Computed values

[HSE06] Sc8Sn3GeN2 (Amm2, #38): density of states within about 0.4 eV of the Fermi level = 0.572 states/eV per atom
[HSE06] La4SnPTe2 (P2/m, #10), neutral P antisite on the Te site (P_Te) (site 2 of 2), 32-atom cell: density of states within about 0.4 eV of the Fermi level = 0.260 states/eV per atom
[r²SCAN] ScZrF6 (Fm-3m, #225), Hf dopant on a Zr site (Hf_Zr), 1 in 4: density of states within about 0.4 eV of the Fermi level = 0.566 states/eV per atom
[r²SCAN] Hf5Pt3 (I4/mcm, #140), neutral Pt antisite on the Hf site (Pt_Hf) (4-fold site), 32-atom cell: density of states within about 0.4 eV of the Fermi level = 0.916 states/eV per atom
[vdW-DF2] LaYMg4Cd2 (P4/mmm, #123): density of states within about 0.4 eV of the Fermi level = 0.482 states/eV per atom, shear modulus (Hill average) = 22.37 GPa, Young's modulus (Hill average) = 56.34 GPa, elastic constant C11 = 72.55 GPa, elastic constant C12 = 12.50 GPa, elastic constant C13 = 29.77 GPa
[BEEF-vdW] Sc5ZrSb6 (C2/m): density of states within about 0.4 eV of the Fermi level = 0.329 states/eV per atom
[rev-vdW-DF2] CuCo2Te4 (I4_1/amd, #141): density of states within about 0.4 eV of the Fermi level = 0.444 states/eV per atom
[r²SCAN+D3(BJ)] Ba5As2 (C2/c): density of states within about 0.4 eV of the Fermi level = 0.834 states/eV per atom
[PBEsol] MgZrPtAg (F-43m, #216), Hf dopant on a Zr site (Hf_Zr), 1 in 8: density of states within about 0.4 eV of the Fermi level = 0.620 states/eV per atom
[PBEsol] Mo3Co2PtAl2 (Pm), neutral Mo-on-Pt antisite, 32-atom cell: density of states within about 0.4 eV of the Fermi level = 0.975 states/eV per atom, spin polarisation near the Fermi level = -1.69 %, largest spin moment on one atom = 0.141 μB
[BEEF-vdW] BaHfAs2 (P63/mmc), neutral Hf vacancy, 32-atom cell: density of states within about 0.4 eV of the Fermi level = 0.355 states/eV per atom
[OFR2] Ti2VPd8 (C2/m): density of states within about 0.4 eV of the Fermi level = 0.706 states/eV per atom
[r²SCAN-L] Au5In5Sn2Bi3 (R3m, #160), Pt dopant on an Au site (Pt_Au) (next to 3 Bi, 2 In and 3 Sn), 20% Pt: density of states within about 0.4 eV of the Fermi level = 0.409 states/eV per atom
[r²SCAN+D3(BJ)+SOC] L12 AuCu3 (Pm-3m, #221): density of states within about 0.4 eV of the Fermi level = 0.274 states/eV per atom
[vdW-DF3-opt1] TiTaGe (I4/mmm, #139), neutral Ta vacancy (V_Ta), 30-atom cell: density of states within about 0.4 eV of the Fermi level = 0.714 states/eV per atom
[r²SCAN-L] BaSi2 (P6/mmm, #191), W dopant on a Si site (W_Si), 1 in 24: density of states within about 0.4 eV of the Fermi level = 0.482 states/eV per atom
[r²SCAN] WRuB4 (P-6m2), Mo substituting for W, 1 in 4: density of states within about 0.4 eV of the Fermi level = 0.296 states/eV per atom
[r²SCAN+rVV10] Co3PtPd2 (P3m1), Zn substituting for Pd (site 1 of 2), 12.5% Zn: density of states within about 0.4 eV of the Fermi level = 0.838 states/eV per atom, spin polarisation near the Fermi level = -63.95 %, net spin moment of the cell = 25.57 μB, largest spin moment on one atom = 2.118 μB
[PBEsol] Sn2Si3C2Ge3 (C2, #5), Al dopant on a Sn site (Al_Sn), 1 in 6: density of states within about 0.4 eV of the Fermi level = 0.228 states/eV per atom
[PBEsol] CoF2 (Pa-3), neutral F vacancy, 24-atom cell (remark: not the ground state): density of states within about 0.4 eV of the Fermi level = 1.081 states/eV per atom, spin polarisation near the Fermi level = -99.84 %, net spin moment of the cell = 23 μB, largest spin moment on one atom = 2.590 μB
[PBEsol] Fe6CoPtNi4 (Cm, #8), neutral Ni antisite on the Fe site (Ni_Fe) (site 2 of 6), 36-atom cell: density of states within about 0.4 eV of the Fermi level = 0.956 states/eV per atom, spin polarisation near the Fermi level = -29.31 %, net spin moment of the cell = 57.72 μB, largest spin moment on one atom = 2.717 μB
[rVV10] V3Cr2Al2 (R-3m, #166), neutral Cr vacancy (Vac_Cr), 28-atom cell: density of states within about 0.4 eV of the Fermi level = 1.076 states/eV per atom, spin polarisation near the Fermi level = 2.19 %, net spin moment of the cell = 2.941 μB, largest spin moment on one atom = 0.879 μB
[HSE06] VHg2Ga (P4/mmm, #123): density of states within about 0.4 eV of the Fermi level = 0.276 states/eV per atom, shear modulus (Hill average) = 42.54 GPa, Young's modulus (Hill average) = 113.2 GPa, elastic constant C11 = 177.4 GPa, elastic constant C12 = 85.95 GPa, elastic constant C13 = 78.92 GPa
[PBEsol] GeSi3C (R-3m, #166), neutral Ge antisite on the Si site (Ge_Si) (site 1 of 3), 40-atom cell: density of states within about 0.4 eV of the Fermi level = 0.093 states/eV per atom
[HSE06] RhCu2Zn5 (C2/m, #12): density of states within about 0.4 eV of the Fermi level = 0.229 states/eV per atom
[PBEsol] HfZrAsP (P6_3mc, #186), Cl dopant on a P site (Cl_P), 1 in 8: density of states within about 0.4 eV of the Fermi level = 0.306 states/eV per atom
[r²SCAN] Hf2TiInC (P2/m), Na substituting for Hf, 1 in 12: density of states within about 0.4 eV of the Fermi level = 0.578 states/eV per atom
[HISS] Sr3Ag2 (R-3, #148), Ba dopant on a Sr site (Ba_Sr) (14-fold site), 5.56% Ba: density of states within about 0.4 eV of the Fermi level = 0.642 states/eV per atom
[PBEsol] Co6BGe2 (P-62m, #189), Ga dopant on a Ge site (Ga_Ge), 1 in 6: density of states within about 0.4 eV of the Fermi level = 1.163 states/eV per atom, spin polarisation near the Fermi level = -48.95 %, net spin moment of the cell = 15.76 μB, largest spin moment on one atom = 1.055 μB
[HSEsol] MgTa3B8 (P6/mmm), Ag substituting for Mg, 1 in 4: density of states within about 0.4 eV of the Fermi level = 0.209 states/eV per atom
[vdW-DF3-opt2] ordered Sn0.2Ge0.6Si0.2 (Cm, #8): density of states within about 0.4 eV of the Fermi level = 0.070 states/eV per atom
[HSE12] SrPt2Zn3 (P6/mmm), La substituting for Sr, 1 in 6: density of states within about 0.4 eV of the Fermi level = 0.308 states/eV per atom